RPBE//rev-vdW-DF2 predicts that the AlCl2–Cl bond-breaking step AlCl3* → AlCl2* + Cl* on Al-terminated Al3Ta(110) with 8.6 CH3 nm⁻² preadsorbed (slab cell with a surface area of 1.4 nm²) (remark: an adsorbed state may be short-lived; the layer has a lower arrangement that the search missed; no saddle was found on the path) has an energy of the proposed path's top above the adsorbed reactant of 3.10 eV. optB88-vdW//rev-vdW-DF2 predicts that the reaction Al(C2H5)3* → Al(C2H5)2* + C2H5* on Al-terminated θ-CuAl2(001) precovered with 1.1 iPr-amd per nm² (1.83 nm² cell, iPr-amd: N,N'-diisopropylacetamidinate) (remark: the same calculation in rev-vdW-DF2 missed its lab check on clean surfaces' barriers; the surface itself rearranges; the layer rearranges into a higher form than its reference, and a lower one may exist; no saddle was found on the path) has an energy of the proposed path's top above the adsorbed reactant of 0.07 eV.